Simulation summary

BaYAuTeSe2 in Cmcm, (010) surface, ending in Ba over 2 Se, from the bulk band edges
functional: HSE06 hybrid DFT
ionization energy: 2.7 eV

rhombohedral zinc chromium tin oxide (ZnCr2SnO6) in R3, rhombohedral, (01-15) slab, outermost layer O, subsurface O and CrSn, from the bulk band edges
functional: HSE06 hybrid DFT
ionization energy: 7.3 eV

C8H7NdO9 in P-1, (011) surface, ending in H over half a plane of H and O, from the bulk band edges
functional: HSE06 hybrid DFT
remark: 4f levels left out
ionization energy: 7.4 eV

Sr2ZnO3 in Pnma, (001) surface, ending in Sr over O, from the bulk band edges
functional: HSE06 hybrid DFT
ionization energy: 4.4 eV

rhombohedral Ba2La2CoTe2O12(0001) surface in R-3, rhombohedral, outermost layer Ba, subsurface 3 O, from the bulk band edges
functional: HSE06 hybrid DFT
ionization energy: 4.8 eV

B1 chromium nitride(311) surface, outermost layer a half-occupied layer of N, subsurface Cr, from the bulk band edges
functional: r2SCAN meta-GGA
ionization energy: 5.0 eV

monoclinic AuSbTe(110) surface in C2/c, monoclinic, outermost layer AuTe, subsurface Sb, from the bulk band edges
functional: r²SCAN+rVV10
ionization energy: 4.8 eV

cubic ordered Hg0.75Zn0.25S(110) surface in P-43m, cubic, outermost layer S, subsurface 2 Hg, from the bulk band edges
functional: r²SCAN+rVV10
ionization energy: 6.0 eV